First-principles data

| Compound | Space group | System | measured | Functional | Remark | Ionization energy [eV] |
|---|---|---|---|---|---|---|
| chalcopyrite CuInS$_{2}$ | - | (110) facet, film thickness 7.8 Å | CuInS2 (I-42d): ionisation energy 5.05 eV | r²SCAN | - | 5.2 |
| wurtzite InN | P63mc | (11-20) surface, 3.5 Å film | - | GGA-PBE | - | 5.6 |
| ordered CdSe$_{0.25}$Te$_{0.75}$ | R3m, no. 160 | (11$\bar{2}$0) facet, film thickness 6.9 Å | - | GGA-PBE | - | 5.4 |
| GeSi$_{5}$ | Imm2, no. 44 | (010) facet, 17.4-Å-thick slab passivated with hydrogen | - | GGA-PBEsol | - | 4.5 |
| TeI | - | Cl at the I position (2-fold site) in a sheet, site fraction 1/16 | - | PBE+D3(BJ) | - | 5.4 |
| Al$_{5}$GaSb$_{6}$ | Cm, no. 8 | (010) facet, film thickness 19.8 Å | - | r²SCAN | - | 5.0 |
| SnGe3 | R3m | (11-20) surface, 8.3 Å film, hydrogen-capped | - | DFT-LDA | - | 4.6 |
| In$_{4}$AlGa$_{3}$Se$_{4}$Te$_{4}$ | - | 2D slab | - | GGA-PBE | doubtful | 5.0 |
| K$_{2}$HgO$_{2}$ | I4/mmm, no. 139 | (100) facet, film thickness 3.9 Å | - | revPBE+D3(BJ) | - | 2.6 |
| HfTiAs$_{2}$Br$_{2}$ | Pm, no. 6 | 2D slab, 2-layer stack | - | HSEsol | doubtful | 4.6 |
| BaCd$_{2}$Sb$_{2}$ | P$\bar{3}$m1, no. 164 | (10$\bar{1}$1) facet, film thickness 11.0 Å | - | GGA-PBEsol | - | 3.8 |
| 2H-SnS2 | P-3m1 | sheet, 1 layer | SnS2 (P-3m1): ionisation energy 6.44 eV (single crystal, 300 K, slight surface contamination, possible band bending, XPS) | r2SCAN+D3(BJ) | - | 7.1 |
| CuPt-ordered Ga$_{0.5}$Al$_{0.5}$As | - | (11$\bar{2}$0) facet, film thickness 8.1 Å | - | WC | - | 5.1 |
| Na4OBr2 | I4/mmm | (001) surface, 21.8 Å film | - | DFT-LDA | - | 4.5 |
| Zn3SeTe2 | P3m1 | (11-20) surface, 6.3 Å film | - | GGA-PBEsol | - | 5.4 |
| SnZnSSe | R3m, no. 160 | 2D slab, 1L | - | rev-vdW-DF2 | doubtful | 5.9 |
| Pb$_{3}$GeI$_{8}$ | - | 2D slab | - | r2SCAN+D3(BJ) | - | 6.3 |
| PbSn$_{4}$Se$_{5}$ | I4/mmm, no. 139 | (110) facet, film thickness 12.0 Å | - | rVV10 | - | 4.2 |
| TiSnS$_{4}$ | Imma, no. 74 | (110) facet, film thickness 10.0 Å | - | GGA-PBEsol | - | 6.2 |
| BiSbTe$_{3}$ | C2/m, no. 12 | 2D slab, 2-layer stack | - | PBEsol+D3(BJ) | - | 4.9 |
| SnGe$_{2}$Te$_{3}$ | Cm, no. 8 | (010) facet, film thickness 8.6 Å | - | DFT-LDA | - | 5.0 |
| HfSiC$_{2}$ | P3m1, no. 156 | (11$\bar{2}$0) facet, film thickness 8.3 Å | - | HSE06@PBE | - | 4.0 |
| zinc-blende MgSe | F-43m | (110) surface, 6.3 Å film | - | vdW-DF | - | 5.7 |
| GaAl$_{2}$PAs$_{2}$ | Imm2, no. 44 | (010) facet, film thickness 12.0 Å | - | RPBE+D3 | - | 5.2 |
| NaZnSb | - | film with its surfaces parallel to the (100) planes, ca. 9 Å thick, outermost zinc exchanged for magnesium | - | GGA-PBEsol | - | 3.5 |
| ScCdInO$_{4}$ | R3m, no. 160 | (11$\bar{2}$0) facet, film thickness 3.4 Å | - | GGA-PBE | - | 5.7 |
| Ga$_{3}$PAs$_{2}$ | Imm2, no. 44 | (010) facet, film thickness 18.0 Å | - | GGA-PBE | - | 5.0 |
| GeSb2Te4 | R3m | sheet, 1 layer | - | DFT-LDA | doubtful | 5.4 |
| rock-salt SrSe | Fm-3m | (110) surface, 11.0 Å film | - | r²SCAN | - | 4.2 |
| Hf2ZrSe6 | C2/m | sheet, 2 layers | - | DFT-LDA | - | 5.7 |
| Ga$_{2}$AlAsSb$_{2}$ | - | film with its surfaces parallel to the (010) planes, ~9 Å thick ({100} of the parent tetragonal lattice), outermost As replaced by P | - | DFT-LDA | - | 4.8 |
| ordered ZnS$_{0.5}$Te$_{0.5}$ | R3m, no. 160 | (11$\bar{2}$0) facet, film thickness 8.1 Å | - | DFT-LDA | - | 5.7 |